Simulation summary

Calculations on bismuth antimonide (space group R3m) with LDA yield an energy of formation of 0.00 eV per atom.
With MACE-MPA-0 (machine-learned potential), we obtain for Mg2InGaAl2O8 (space group Pm) a lowest optical phonon at the zone centre (negative if imaginary) of 112.8 cm⁻¹.
Calculations on Al2InSb3 (space group P1) with r²SCAN yield a longest distance from Sb to its first shell of neighbours of 2.818 Å.
Calculations on EuNi4Ge2 (space group P42/mnm) with PBE+U yield a largest spin moment on one atom of 6.670 μB.
With MACE-MPA-0 (machine-learned potential), we obtain for AlCdCa (space group P-62m) a lowest optical phonon at the zone centre (negative if imaginary) of 69.94 cm⁻¹.
Calculations on an ultrathin sheet of MgSn3O4 (strained +0.75% along both in-plane axes) with GGA-PBEsol yield an energy relative to the unstrained cell of 0.908 meV/atom and a mean in-plane stress, positive in tension of 0.606 N/m.
Calculations on cubic MoBaO3 (20 GPa) with WC yield a lowest optical phonon at the zone centre (negative if imaginary) of 174.7 cm⁻¹.
With Stillinger-Weber (force field), we obtain for HgCdSe2 (space group P3m1) (-1.5% biaxial strain parallel to (11-20)) (remark: without LO-TO splitting) a top optical phonon of 253 cm⁻¹.